DFT results

Formula, Case, Functional, Remark, Lower limit of log10 of the uptake rate on H-terminated Si over that on SiO2 (250 °C)
Si(100)-(2×1) with H-Si-Si-H dimers versus OH-terminated amorphous SiO2 (4.1 groups/nm²), "initial uptake of SnCl4 with no inhibitor, precursor partial pressure 10 Pa", transition-state theory on optB88-vdW//r2SCAN+rVV10 (no better than guessing on published processes), "r2SCAN+rVV10 missed its lab check on sticking probabilities; first steps on ideal surfaces, not a film's selectivity; one patch of a glass that a learned potential made; the limits are for a further step that takes 1 s or no time; the slab has a lower form; this approach missed its lab check on selectivity; uptake on H-terminated Si is rough; uptake on SiO2 may be too low", -5.3